| Formula | Symmetry | System | Method | Remark | Result |
|---|---|---|---|---|---|
| RuCuAl | Fmmm | - | optPBE-vdW | - | density of states within about 0.2 eV of the Fermi energy 0.658 states/eV per atom |
| Ba2Cu | P-3m1 | - | r2SCAN | - | density of states within about 0.2 eV of the Fermi energy 0.896 states/eV per atom; mean magnitude of the group velocity on the Fermi surface 3.943 10⁵ m/s; free-carrier plasma energy averaged over all directions 2.996 eV; in-plane Drude plasma frequency 2.940 eV; Drude plasma frequency for light polarized along c 3.105 eV; direction-averaged ρλ 24.16 10⁻¹⁶ Ω m² |
| MgSn3 | Pm-3m | - | SCAN | doubtful | density of states within about 0.2 eV of the Fermi energy 0.451 states/eV per atom; mean magnitude of the group velocity on the Fermi surface 8.476 10⁵ m/s |
| Zr2CoIr3In2 | C222 | +3% biaxial strain in the (010) plane, other dimensions held | HSEsol | - | density of states within about 0.2 eV of the Fermi energy 0.210 states/eV per atom; elastic strain energy 39.53 meV per atom; average in-plane normal stress (+ tensile, − compressive) 12.18 GPa |
| V4GaSiC2 | P-6m2 | - | r2SCAN | - | density of states within about 0.2 eV of the Fermi energy 0.487 states/eV per atom |
| Sc3CoIn2 | P4/mmm | - | PBEsol+SOC | - | density of states within about 0.2 eV of the Fermi energy 0.526 states/eV per atom; maximum local spin moment 0.812 μ_B; largest single-atom μ_orb (magnitude) 0.038 μ_B |
| NbTi2RuN4 | P3m1 | - | HSE06 | - | density of states within about 0.2 eV of the Fermi energy 0.364 states/eV per atom |
| Ta2GaC MAX phase | P63/mmc | uniaxial strain ∥ [1-100]: -1.2% | WC | - | density of states within about 0.2 eV of the Fermi energy 0.374 states/eV per atom |
| Nb4C3 | I4/mmm | - | r²SCAN+D3(BJ) | - | density of states within about 0.2 eV of the Fermi energy 0.385 states/eV per atom |
| InSnSb | P3m1 | - | rev-vdW-DF2 | - | density of states within about 0.2 eV of the Fermi energy 0.405 states/eV per atom; mean magnitude of the group velocity on the Fermi surface 8.185 10⁵ m/s; G_H 19.53 GPa; VRH-averaged elastic modulus E 49.18 GPa; elastic constant C11 63.27 GPa; elastic constant C12 9.97 GPa |
| TaSi | I41md | lattice fixed to that of TaAs | r²SCAN+SOC | - | density of states within about 0.2 eV of the Fermi energy 0.796 states/eV per atom; mean magnitude of the group velocity on the Fermi surface 2.329 10⁵ m/s |
| NbNi5 | Cmmm | - | vdW-DF-cx | - | density of states within about 0.2 eV of the Fermi energy 0.839 states/eV per atom |
| RbAgSeTe2 | C2/c | - | PBEsol | - | density of states within about 0.2 eV of the Fermi energy 0.242 states/eV per atom; G_H 7.43 GPa; VRH-averaged elastic modulus E 20.49 GPa; Hill-averaged Poisson ratio 0.378; polycrystalline longitudinal elastic wave velocity v_l 2.617 km/s; transverse sound velocity v_t of the polycrystalline aggregate 1.158 km/s |
| TiTaSnSe6 | P3m1 | - | rVV10 | - | density of states within about 0.2 eV of the Fermi energy 0.385 states/eV per atom; G_H 21.37 GPa; VRH-averaged elastic modulus E 54.10 GPa; elastic constant C11 109.2 GPa; elastic constant C12 28.88 GPa; elastic constant C13 15.41 GPa |
| SrZn2Ag3 | P6/mmm | - | HSEsol | - | density of states within about 0.2 eV of the Fermi energy 0.272 states/eV per atom |
| TaW2Mo3 | P4/mmm | - | TPSS | - | density of states within about 0.2 eV of the Fermi energy 0.489 states/eV per atom |
| WV2TaC4 | R3m | - | r2SCAN | - | density of states within about 0.2 eV of the Fermi energy 0.408 states/eV per atom |
| ordered W2.5Mo0.5Si | P-4m2 | lattice fixed to that of V5MoSi2 | HSE06 | - | density of states within about 0.2 eV of the Fermi energy 0.271 states/eV per atom |
| Y2Ir2Cu | Immm | -4.5% strain along the [010] axis, no transverse cell relaxation | r2SCAN | - | density of states within about 0.2 eV of the Fermi energy 0.640 states/eV per atom; elastic strain energy 29.56 meV per atom; longitudinal stress in uniaxial tension (+) or compression (−) -11.38 GPa |
| AgZn2Ga | R3m | +1.12% [1-100]/[11-20] shear strain | r2SCAN | - | density of states within about 0.2 eV of the Fermi energy 0.263 states/eV per atom; mean magnitude of the group velocity on the Fermi surface 10.37 10⁵ m/s; elastic strain energy 0.152 meV per atom; shearing stress 0.211 GPa |
| NbMo4Pt2Ru | P-4m2 | - | PBEsol | - | density of states within about 0.2 eV of the Fermi energy 0.893 states/eV per atom; G_H 88.30 GPa; VRH-averaged elastic modulus E 238.2 GPa; elastic constant C11 469.4 GPa; elastic constant C12 142.7 GPa; elastic constant C13 163.7 GPa |
| SrIr2B2N | I4/mmm | at p = 5 GPa | PBEsol | - | density of states within about 0.2 eV of the Fermi energy 0.297 states/eV per atom |
| V6RuCo | Pm-3 | - | HSE06 | - | density of states within about 0.2 eV of the Fermi energy 0.501 states/eV per atom |
| Hf2OSe | R3m | - | r2SCAN | - | density of states within about 0.2 eV of the Fermi energy 0.330 states/eV per atom; mean magnitude of the group velocity on the Fermi surface 5.132 10⁵ m/s; free-carrier plasma energy averaged over all directions 4.558 eV; in-plane Drude plasma frequency 4.890 eV; Drude plasma frequency for light polarized along c 3.807 eV; direction-averaged ρλ 15.59 10⁻¹⁶ Ω m² |